Computed values

formula & symmetry & system & method & remark & result \\
\hline
Mo(110) with one threefold-site O atom per two top-layer Mo atoms (2×1 periodicity) & - & surface Mo atom (bonded to O and 10 Mo, and to Cl of the adsorbate; 1.1 Å below the adsorbate-free surface's top heavy atom; one of 3 alike) beside the adsorbed product of the step HfCl4 → HfCl3* + Cl*, at a coverage of 0.89/nm² & PBEsol ΔSCF on r²SCAN+rVV10 geometries & its lab check passed, but had no case like this; the product may have lower forms & Mo 3d5/2 XPS peak position on a Fermi-referenced binding-energy scale calibrated with one measured line 228.06 eV; XPS chemical shift of Mo 3d5/2 from the substrate component 0.16 eV \\
amorphous SiO2 with 2.1 OSiMe3 and 2.1 OH per nm² & - & surface Si atom (bonded to O and 2 C, and to O of the adsorbate; 1.2 Å below the adsorbate-free surface's top heavy atom) beside reacted HCOOH (turned into C2H5O2 (with CH3 from the slab, on Si)), at a coverage of 0.69/nm² & r²SCAN+rVV10 & one small patch, and a learned potential made the glass; the surface is metastable, as it has a lower form; other products may be lower & length of the Si–O bond 1.65 angstrom; shortest Si–C bond length 1.84 angstrom; max. Si-C bond distance 1.85 angstrom; Si–O bond length to the adsorbate 1.64 angstrom \\
amorphous In-Ga-Zn oxide (In:Ga:Zn = 5:1:6) & - & In atom (with a share of the trapped electrons; neighbours O at 2.10, 2.11, 2.23 and 2.25 Å; nearest metal In at 2.88 Å; 2.35 Å from the defect) at an O vacancy holding one H (charge -1; as H on metal; the missing O was bonded to 3 In; nearest metals In at 1.9 Å, In at 2.2 Å, In at 2.4 Å, In at 2.5 Å and Ga at 3.6 Å) & HSE06 ΔSCF on r²SCAN geometries & not checked against measurements; a learned potential made the glass; it may ionize in a larger cell; metals trap two of the electrons, and in HSE06 such forms are almost never as stable as charge +1; includes a lasting rearrangement of the glass; without the cell's charged background, about 0.2 eV higher per unit of positive charge & In 3d core-level binding energy shift relative to the In average in the defect-free film -0.15 eV \\
diamond cubic Si & Fd-3m & C interstitial next to the C interstitial, charge -1, C2h symmetry, local vibrational mode: the 2nd highest of 5, shared by the defect's C and C & DFT-r2SCAN & - & angle of the motion from a ⟨111⟩ direction (for the defect's C with the longer distance to its nearest Si) 15 degrees \\
amorphous InGaZnO4 & - & Ga atom (bonded to 4 O; 2.25 Å from the defect) at an O vacancy (charge 0; the missing O was bonded to 1 In, 2 Ga and 1 Zn; nearest metals In at 1.6 Å, Zn at 2.0 Å, Ga at 2.3 Å, Ga at 2.5 Å and Ga at 2.8 Å) & LAK on r²SCAN geometries & such values missed their lab check; a learned potential made the glass & ⁷¹Ga quadrupole coupling constant (C_Q) 39.2 MHz \\
gaseous RuOCl2 & - & name: dichlorooxoruthenium & PBE0-D3(BJ)//ωB97X-D3(BJ) & not checked against measurements & anion vertical electron detachment energy (VEDE) 3.15 eV \\
the Σ3 (77-5)/(-1 -1 11)[1-10] asymmetric tilt grain boundary in fcc Cu & - & - & DFT-PBEsol & not checked against measurements; may depend on the cell's size & work of separation 2.99 J/m² \\
gaseous IrO2Cl2 & - & name: dichlorodioxoiridium & B2GP-PLYP-D3(BJ)//ωB97X-D3(BJ) & not checked against measurements; spin-contaminated & adiabatic ionisation potential (AIP) 9.21 eV; vertical electron affinity EA_v 3.00 eV; EA_ad 4.82 eV \\
niobium nitride (Nb2N) & P-31m & V_N–H complex, lowest-energy N site, H coordinated to 6 Nb & DFT-r2SCAN & - & net Bader charge of hydrogen -0.68 e; volume of the H atom's Bader basin 4.8 Å^3 \\
clean tungsten (110) surface & - & reaction [C5H14NSi]* + Hf(NEtMe)4 → NEtMe* + [C5H14NSi]Hf(NEtMe)3* (Hf(NEtMe)4 = tetrakis(ethylmethylamido)hafnium) at a full inhibitor layer of (dimethylamino)trimethylsilane (bound by SiMe3(NMe2) → SiC5H14N* + ½ H2; 2.0 per nm²), 1.48 nm² periodic slab, gas held at 10 Pa & transition-state theory on rev-vdW-DF2//r²SCAN+rVV10 & not checked against measurements; from a constrained structure, not a true saddle; its electronic state is in doubt; the final products' energy is unknown; with estimated vibrations & log10(net TOF / s⁻¹) at 150 °C, without competing reactions -29.7; log10(net TOF / s⁻¹) at 250 °C, without competing reactions -25.5; log10(net TOF / s⁻¹) at 350 °C, without competing reactions -22.5 \\
freestanding (101)-oriented HfO2 thin film 8 cation layers thick, cut from the ferroelectric orthorhombic Pca2_1 phase & - & polar axis [001], NH occupying surface O sites at a coverage of 3 per 36 Å² on each face & one-shot HSE06 on r²SCAN+rVV10 orbitals and geometries & not checked against measurements; it may have no barrier to the lower form; sensitive to the arrangement of H; only metastable; the k-mesh can miss a band edge & χ (bulk CBM, P⁺ surface) -0.43 eV; depth of the bulk conduction band minimum below the vacuum level of the negative polar face 1.42 eV \\
TiCl4 adsorbed on hydroxylated monoclinic ZrO2(-111), with 4.5 bridging OH per nm² & - & coverage 0.75 per nm², intact & r²SCAN+rVV10 & a bond of the surface opens & surface deformation energy 1.91 eV; adsorbate distortion energy 2.34 eV; E_int between the deformed adsorbate and surface -7.12 eV; dispersion component of the adsorption energy from the nonlocal correlation functional -0.57 eV; adsorption-induced change in zero-point energy 0.03 eV; highest harmonic wavenumber of the adsorbate 426 cm^-1 \\